DFT results

Within GAM, CoAg5Al (I4mm) is found to have a calculated band gap of 0.0 eV.
Within SG4, AuZn5Ga4 (R-3m) is found to have a calculated band gap of 0.0 eV.